compound  system  theory  remark  result
polar orthorhombic (Pca21) ZrO2 with Ge on 6.25% of the cation sites  (111) film at -1% biaxial strain, one quasi-random Zr30Ge2O64 cell, uniform polarization reversal with the polar and spacer layers swapping roles  HSE06 on r2SCAN+rVV10 geometries  not checked against measurements  ferroelectric switching barrier 13.1 meV per formula unit
amorphous In-Ga-Zn-O (In:Ga:Zn = 1:3:6)  Zn atom (bonded to 4 O at 1.96 to 2.03 Å), quenched sample no. 3, free of defects  r²SCAN  such values missed their lab check; a learned potential made the glass  ⁶⁷Zn NMR quadrupolar coupling parameter C_Q 19.3 MHz; EFG asymmetry parameter η 0.82